| Crystal | Case | Theory | Remark | Thermodynamic energy threshold E$_{thr}$ at 0 K [eV] |
|---|---|---|---|---|
| gas-phase dissociative electron attachment e⁻ + AlMe2(SH) → AlMe2 + SH⁻ | - | B2GP-PLYP-D3(BJ)//ωB97X-D3(BJ) | not checked against measurements | 1.98 |
| gas-phase electron-impact dissociative ionization e + Si(O)H$_2$ → SiH$_2$⁺ + O + 2e | - | ωB97M-V//ωB97X-D3(BJ) | not checked against measurements | 15.24 |
| gas-phase dissociative electron attachment e⁻ + HfCpF → HfF + Cp⁻ | - | r2SCAN-D4//ωB97X-D3(BJ) | not checked against measurements | 2.69 |
| electron-impact ion-pair formation from gas-phase GeFCl$_2$ giving GeFCl⁺ and Cl⁻ | - | r2SCAN-D4//ωB97X-D3(BJ) | not checked against measurements | 9.03 |
| the gas-phase ion-pair formation e⁻ + GaMe2(NH3) → GaMe(NH3)⁺ + CH3⁻ + e⁻ | - | ωB97M-V//ωB97X-D3(BJ) | not checked against measurements | 8.23 |
| gas-phase dissociative electron attachment e⁻ + TaCl(OEt) → Ta(OEt)⁻ + Cl | - | B2GP-PLYP-D3(BJ)//ωB97X-D3(BJ) | not checked against measurements; a ground state's spin is unsure | 5.23 |
| gas-phase dissociative ionization e⁻ + WCp → W + Cp⁺ + 2 e⁻ | - | CCSD(T)//ωB97X-D3(BJ) | not checked against measurements; some of this molecule's thresholds have a large triples correction; a ground state's spin is unsure; a structure keeps a stray imaginary mode | 11.83 |
| electron-impact ion-pair formation from gas-phase NH$_3$ giving NH$_2$⁺ and H⁻ | - | PBE0-D3(BJ)//ωB97X-D3(BJ) | not checked against measurements | 14.92 |
| dissociative electron attachment to gas-phase IrOBr$_3$ yielding Br⁻ and IrOBr$_2$ | - | ωB97M-V//ωB97X-D3(BJ) | not checked against measurements | -1.65 |
| gas-phase dissociative electron attachment e⁻ + GaH2Et → GaH2⁻ + C2H5 | - | ωB97M-V//ωB97X-D3(BJ) | not checked against measurements | 1.81 |
| the gas-phase dissociative ionization e⁻ + nBuNH2 → nPr + CH2NH2⁺ + 2 e⁻ | parent molecule: butylamine | CCSD(T)//ωB97X-D3(BJ) | - | 9.69 |
| gas-phase ion-pair formation e⁻ + Hf(iPr)Cl3 → Hf(iPr)Cl2⁺ (rearranged) + Cl⁻ + e⁻ | - | r2SCAN-D4//ωB97X-D3(BJ) | not checked against measurements | 8.44 |
| gas-phase ion-pair formation e⁻ + InMeBr → InBr⁺ + CH3⁻ + e⁻ | - | ωB97M-V//ωB97X-D3(BJ) | not checked against measurements | 9.79 |
| the gas-phase dissociative electron attachment e⁻ + ZrF(NH2) → ZrF + NH2⁻ | - | r2SCAN-D4//ωB97X-D3(BJ) | not checked against measurements; a ground state's spin is unsure | 3.78 |
| electron-attachment-induced dissociation of gaseous LuO into O⁻ and a neutral lutetium atom | - | B2GP-PLYP-D3(BJ)//ωB97X-D3(BJ) | not checked against measurements; includes a large, rough spin-orbit shift; an atom's spin-orbit lowering may be too small | 5.48 |
| the gas-phase dissociative electron attachment e⁻ + PMe2(iPr) → PMe(iPr)⁻ + CH3 | - | ωB97M-V//ωB97X-D3(BJ) | not checked against measurements | 2.41 |
| the gas-phase dissociative ionization e⁻ + ScH2(OH) → ScH(OH) + H⁺ + 2 e⁻ | - | r2SCAN-D4//ωB97X-D3(BJ) | not checked against measurements | 16.56 |
| gas-phase ion-pair formation e⁻ + BCl(NMe2)2 → B(NMe2)2⁺ + Cl⁻ + e⁻ | - | B2GP-PLYP-D3(BJ)//ωB97X-D3(BJ) | not checked against measurements | 6.49 |
| gas-phase ion-pair formation e⁻ + SbH2Me → SbH2⁻ + CH3⁺ + e⁻ | - | PBE0-D3(BJ)//ωB97X-D3(BJ) | not checked against measurements | 11.05 |
| gas-phase electron-impact dissociative ionization e + S(O)H → SO⁺ + H + 2e | - | CCSD(T)//ωB97X-D3(BJ) | not checked against measurements | 12.71 |
| electron-induced breakup of a free Cd(OH) molecule into atomic cadmium, the OH⁺ cation and 2 outgoing electrons | - | ωB97M-V//ωB97X-D3(BJ) | not checked against measurements | 14.38 |
| the gas-phase ion-pair formation e⁻ + CoBr(CO) → CoBr⁻ + CO⁺ + e⁻ | - | CCSD(T)//ωB97X-D3(BJ) | not checked against measurements; a ground state's spin is unsure | 14.38 |
| gas-phase electron-impact dissociative ionization e + SiHClI → SiHI⁺ + Cl + 2e | - | PBE0-D3(BJ)//ωB97X-D3(BJ) | not checked against measurements | 12.12 |
| electron-impact ion-pair formation from gas-phase GeH$_2$Cl giving GeHCl⁺ and H⁻ | - | r2SCAN-D4//ωB97X-D3(BJ) | not checked against measurements | 10.60 |
| gas-phase dissociative electron attachment e⁻ + W(CO)5(CNMe) → W(CO)4(CNMe)⁻ + CO | CNMe: methyl isocyanide | ωB97M-V//ωB97X-D3(BJ) | not checked against measurements | 0.29 |
| gas-phase dissociative ionization e⁻ + HfCpF2 → HfCpF⁺ + F + 2 e⁻ | - | ωB97M-V//ωB97X-D3(BJ) | not checked against measurements | 13.22 |
| gas-phase dissociative ionization e⁻ + disilazane → SiH3NHSiH2⁺ + H + 2 e⁻ | - | r2SCAN-D4//ωB97X-D3(BJ) | not checked against measurements | 10.44 |
| gas-phase dissociative ionization e⁻ + C5F12 → n-C4F9 + CF3⁺ + 2 e⁻ | parent molecule: perfluoropentane | ωB97M-V//ωB97X-D3(BJ) | - | 12.85 |
| dissociative electron attachment to gas-phase InH$_2$(NiPr$_2$) producing InH$_2$⁻ and NiPr$_2$ | - | ωB97M-V//ωB97X-D3(BJ) | not checked against measurements | 1.32 |
| electron-impact ion-pair formation from gas-phase Ru(CO)$_3$ producing Ru(CO)$_2$⁻ and CO⁺ | - | B2GP-PLYP-D3(BJ)//ωB97X-D3(BJ) | not checked against measurements | 14.39 |
| gas-phase electron-impact dissociative ionization e + RuH$_2$(CO)$_3$ → RuH(CO)$_3$⁺ + H + 2e | - | ωB97M-V//ωB97X-D3(BJ) | not checked against measurements | 10.08 |
| gas-phase dissociative electron attachment e⁻ + Si(NEt2) → Si + NEt2⁻ | - | ωB97M-V//ωB97X-D3(BJ) | not checked against measurements | 3.22 |